Calculated properties

Q: What does LAK + Landauer transport give for the Σ13 (510)[001] symmetric tilt grain boundary in C11b WSi2 (remark: the same calculation in r2SCAN missed its lab check on pure metals' clean boundaries; sensitive to the cell, as the crystal has few channels)?
A: The specific resistance is 7.48 fΩ m², the mean electron reflection probability is 48.7 % and the Landauer conductance per area is 0.06506 ×10¹⁵ S/m².

Q: What does HSE06-D3(BJ)//r2SCAN+rVV10 with a CCSD(T) cluster correction give for the etch step (*O)2SiCl2 + HCl(g) → (*O)SiCl3 + *OH (HCl breaking the Si-O back bond; once the site has reacted with 1 HCl) on low-cristobalite SiO2(101) carrying 4.9 single silanol (≡Si–OH) sites per nm² (1.63 nm² surface cell) (remark: not checked against measurements)?
A: The adsorption energy before reaction (negative if bound) is -0.43 eV and the reaction energy (from the separated reactants to the product) is 0.84 eV.

Task: estimate the RPBE on r2SCAN geometries result for diffusion of interstitial Ni in NV [P-6m2, #187] (remark: not checked against measurements).
Answer: migration barrier (along [001]) 2.85 eV, migration barrier (in all three dimensions) 2.85 eV and solution energy at the highest saddle (against bulk Ni) 9.99 eV

Q: What does r2SCAN+rVV10 give for a surface Ir atom (bonded to 9 Ir, and to N of the adsorbate; 0.2 Å above the adsorbate-free surface's top heavy atom) beside reacted Co(CO)3(NO) (split into C2CoNO3 (on Ir) and CO (on Ir)) on bare (111)-oriented iridium surface (adsorbate coverage of 0.98 per nm²) (remark: other products may be lower)?
A: The shortest bond length Ir-Ir is 2.67 Å, the longest bond length Ir-Ir is 2.84 Å and the bond length Ir-N (to the adsorbate) is 1.99 Å.

Task: estimate the harmonic transition-state theory on RPBE//rev-vdW-DF2 result for the reaction Ni(CH2CHCH2)2* → Ni(CH2CHCH2)* + CH2CHCH2* on Si-terminated NiSi2(111) precovered with 7.8 H per nm² (1.15 nm² cell) (remark: the layer rearranges into a higher form than its reference, and a lower one may exist; may be too fast, as any rise to the separated fragments isn't counted).
Answer: log10 of the forward rate constant in s⁻¹ (200 °C) 11.3, log10 of the forward rate constant in s⁻¹ (300 °C) 11.8 and log10 of the forward rate constant in s⁻¹ (400 °C) 12.0

Task: estimate the binary-encounter-Bethe (BEB) theory on G0W0 levels//ωB97X-D3(BJ) result for gaseous Zr(NMe2)4 (name: tetrakis(dimethylamido)zirconium (TDMAZ)) (remark: not checked against measurements).
Answer: peak total electron-impact ionization cross section 41.2 Å² and electron energy at the peak of the ionization cross section 72 eV

Q: What does B3LYP-D4/C-PCM give for the Si(OH)3-NHSi(NH2)3 cluster (model of Si3N4) at the intermediate of aqueous Si-N bond cleavage by H3PO4 (3 further explicit waters, etchant at 1 mol/L, associative path; at this point: adduct)?
A: The Si-N distance (bond to the leaving group) is 2.096 Å.

Task: estimate the r2SCAN + T-matrix and Boltzmann transport result for interstitial Al in BN [F-43m] (charge +1, no free-carrier scattering) (remark: this method missed its lab check on dopants that give free carriers; the defect's scattering is probably a little low; rough, as it's largely extrapolated to long waves).
Answer: lattice thermal conductivity at 300 K (1e21 defects/cm³) 63.2 W/(m K)

Task: estimate the binary-encounter-Bethe (BEB) theory on G0W0 levels//ωB97X-D3(BJ) result for gaseous InCl2(NC4H8) (name: dichloro(pyrrolidino)indium) (remark: this method missed its lab check).
Answer: peak total electron-impact ionization cross section 23.8 Å²

Q: What does DFT-r2SCAN give for an O atom (bonded to 1 Ga and 2 Zn; 3.78 Å from the defect) at an O vacancy holding one H (charge -1; as H on metal; the missing O was bonded to 2 In and 1 Ga; nearest metals In at 1.9 Å, In at 2.1 Å, Ga at 2.4 Å, Ga at 3.3 Å and Ga at 3.4 Å) in amorphous In-Ga-Zn-O (In:Ga:Zn = 3:2:1) (remark: such values missed their lab check; a learned potential made the glass; it may ionize in a larger cell; metals trap two of the electrons, and in HSE06 such forms are almost never as stable as charge +1)?
A: The quadrupole coupling C_Q of ¹⁷O is 5.12 MHz and the field-gradient asymmetry η is 0.76.

Task: estimate the DFT-r2SCAN result for Au substituting for Ga at an undissociated screw dislocation in AsGa [F-43m, #216] (Burgers vector 1/2⟨110⟩, line along ⟨110⟩, core structure: glide set, reconstructed with a double period, one defect per 16.0 Å of line) (remark: this method missed its lab check in Si).
Answer: binding energy to the dislocation (positive if they attract, Fermi level at mid-gap, charge 0 at the core and -1 in the bulk) 1.10 eV, binding energy to the dislocation (positive if they attract, charge 0) 1.30 eV, binding energy to the dislocation (positive if they attract, charge -1) 1.04 eV and binding energy to the dislocation (positive if they attract, charge -2) 0.69 eV

Q: What does DFT-r2SCAN give for an O atom (bonded to 3 In; 2.66 Å from the defect) at interstitial H (charge +1; as a hydroxyl; nearest metals Zn at 2.5 Å, In at 2.6 Å, In at 2.6 Å, In at 3.0 Å and Zn at 3.2 Å) in amorphous ternary oxide containing indium and zinc in a mole ratio of 5 to 1 (remark: such values missed their lab check; a learned potential made the glass)?
A: The quadrupole coupling C_Q of ¹⁷O is 5.14 MHz and the field-gradient asymmetry η is 0.70.

Task: estimate the HSE06 on r2SCAN geometries result for an H atom (nearest O at 0.966 and 2.48 Å; its O has Ga at 1.94 Å (which has 6 O), In at 2.28 Å (6 O)) at an O vacancy with one H 3.0 Å away (charge 0; as a hydroxyl; the missing O was bonded to 1 In and 2 Ga; the metals nearest to the vacant site are Ga at 1.4 Å, In at 1.7 Å, Ga at 1.7 Å, Ga at 3.3 Å and Ga at 3.4 Å) in amorphous In-Ga-Zn oxide (In:Ga:Zn = 1:4:1) (remark: not checked against measurements; a learned potential made the glass; it may ionize in a larger cell).
Answer: isotropic ¹H hyperfine coupling -0.2 MHz, principal ¹H hyperfine value (smallest in size) -0.8 MHz, principal ¹H hyperfine value (middle in size) -1.8 MHz and principal ¹H hyperfine value (largest in size) 2.0 MHz

Q: What does G0W0@ωB97X-D3(BJ)//ωB97X-D3(BJ) give for gaseous Si(vinyl)2 (name: divinylsilicon) (remark: not checked against measurements)?
A: The binding energy of occupied level 12 (counted from the highest, with levels of like energy grouped) is 24.4 eV.

Q: What does DFT-r2SCAN give for C at the Σ3 (112)[1-10] symmetric tilt grain boundary in bcc W (most stable interstitial site, one solute atom per 0.74 nm²) (remark: this method missed its lab check)?
A: The segregation energy from an interstitial site in bulk W (negative if bound) is -1.70 eV.

Q: What does PBEsol on HSE06 geometries give for Ru_Zr in baddeleyite (O2Zr) (charge -3, spin 1/2, about C1 symmetry, nucleus: Zr with 7 O at 1.98 to 2.30 Å, 3.65 Å from the atom with the most spin) (remark: hardly checked against measurements for such a metal; this charge is never the stable one; the isotropic part is numerically unsure by about 3 MHz; the isotropic part lacks core polarization)?
A: The isotropic ⁹¹Zr hyperfine coupling a is 2.93 MHz.

Task: estimate the HSE06 + one-dimensional multiphonon theory result for H_i in sphalerite (SZn) (μ_tot(q = +1) = 0 μB, μ_tot(q = 0) = 1 μB) (remark: a lower electronic state was found; one charge is never the lowest (negative U); one vibration describes it poorly; such values missed their lab check badly, and real capture can be far faster).
Answer: direct multiphonon capture cross-section at 300 K (hole capture at charge 0) 1.9e-17 cm², direct multiphonon capture cross-section at 150 K (hole capture at charge 0) 8.1e-19 cm², direct multiphonon capture cross-section at 450 K (hole capture at charge 0) 5.4e-17 cm², direct multiphonon capture coefficient at 300 K (hole capture at charge 0) 2.1e-10 cm³/s and activation energy of the capture cross-section near 300 K (hole capture at charge 0) 0.09 eV

Task: estimate the RPBE on r2SCAN geometries result for Sn_Al in Al3Nb [I4/mmm, #139] (lowest-energy inequivalent site) (remark: not checked against measurements).
Answer: solution energy (against bulk Sn and bulk Al) 0.91 eV

Task: estimate the PBE0-D3(BJ) on r2SCAN+rVV10 geometries result for the reaction Nb-O + HCl → Nb-Cl + H-O of one molecule with one Nb-O bond in amorphous Nb2O5 (at one 1.87 Å bond picked for a low product, with the attacked Nb bonded to 5 O, and the leaving O to 2 Nb at an angle of 111° to the bond) (remark: a learned potential made the glass).
Answer: theoretical gap of the cell at Γ (before the molecule comes) 4.87 eV

Q: What does r2SCAN molecular dynamics give for the recoil ejection of N from the surface of initially bare cubic TaN(100), then modified (N replaced by O: 5.2 per nm²) (single trajectory, N bonded to 4 Ta atoms of the slab and 2.38 Å lower than the highest atom, given 11.41 eV of kinetic energy along the outward normal, 0.77 nm² supercell, T = 0 K)?
A: The greatest force pulling the N back is 5.53 eV/Å, the rise of the N at the greatest force is 1.72 Å, the angle of its flight from the normal (as the N comes clear) is 50 degrees, the kinetic energy of its lateral motion (as the N comes clear) is 0.98 eV, the kinetic energy of the slab (as the N comes clear) is 1.28 eV and the largest displacement in the slab (as the N comes clear) is 0.42 Å.

Task: estimate the DFT-HSE06 result for a near-interfacial As vacancy in the HfO2/InAs(001) heterostructure (In-terminated substrate) (5.0 Å from interface 1 toward the InAs bulk, top cation-terminated (001) InAs/HfO2 boundary, bonds to 4 In) (remark: one site in one model; shallow levels aren't counted).
Answer: stable charge with the Fermi level at the VBM of InAs 3 e and stable charge with the Fermi level at the CBM of InAs 1 e

Task: estimate the RPBE result for diffusion of the Si vacancy along the coincidence interface of tetragonal MoSi2(110) with Ta-terminated WC-type TaN(0001) (4:9 supercell match, relative rotation 0.1°, with the strain (2.8% and 2.5%) applied to TaN) (remark: the same calculation in r2SCAN missed its lab check; an idealized interface).
Answer: migration barrier in the easiest direction minus the bulk's, plus the segregation energy -0.73 eV

Task: estimate the r2SCAN+rVV10 result for the etch step HCl(g) → Cl (on 1 Y) + H (on 1 O) (HCl splitting its H-Cl bond, starting over Y and O) on hydroxylated bixbyite Y2O3(111), with 3.1 bridging OH per nm² (1.94 nm² surface cell) (remark: not checked against measurements).
Answer: reaction energy (from the separated reactants to the product) -2.28 eV

Q: What does DD-PBE0 on HSE06 geometries give for the Lu_Hf-Zr_Hf associate in monoclinic HfO2 (charge 0, spin 1/2, about C1 symmetry, nucleus: O with 2 Hf at 2.00 to 2.09 Å and 1 Lu at 2.14 Å, 2.86 Å from the atom with the most spin)?
A: The isotropic ¹⁷O hyperfine coupling a is -4.47 MHz, the axial ¹⁷O hyperfine coupling b (A∥ = a + 2b) is -4.69 MHz, the quadrupole coupling eQVzz/h of ¹⁷O is 1.06 MHz and the net spin on the atom (in its Voronoi cell) is 0.026 electrons.